Simulation summary

[DFT-LDA] CuZn, (110)-oriented film, about 8 Å thick, with Ti for the outermost Cu: work function = 4.76 eV
[GGA-PBE] AuAg [R-3m], (10-10) surface, 6.8 Å film: work function = 4.75 eV
[GGA-PBE] SnC(112̄0) [P3m1], 5.4 Å film: work function = 4.28 eV
[GGA-PBEsol] PbSn(112̄0) [R3̄m], 5.1 Å film: work function = 4.09 eV
[GGA-PBE] NaHg₂(101̄0) [P6/mmm], 4.5 Å film: work function = 3.40 eV
[GGA-PBEsol] TiNbO4 [I-4m2], (100) surface, 5.9 Å film: work function = 3.49 eV
[rev-vdW-DF2] CaSiTe₃ [R3m], 2D slab, 1 layer (remark: doubtful): work function = 4.97 eV
[DFT-LDA] rock-salt GeC(001) [Fm3̄m], 8.7 Å film: work function = 4.74 eV
[GGA-PBEsol] Ni₂InSb(100) [Pmn2₁], 3.8 Å film: work function = 4.33 eV
[GGA-PBEsol] WTiN₂(101̄0) [P3̄m1], 7.4 Å film: work function = 4.38 eV
[GGA-PBEsol] TaN, (101̄0)-oriented film, about 8 Å thick, with Zr for the outermost Ta: work function = 3.60 eV
[GGA-PBEsol] RhCo(101̄0) [R3̄m], 5.3 Å film: work function = 4.43 eV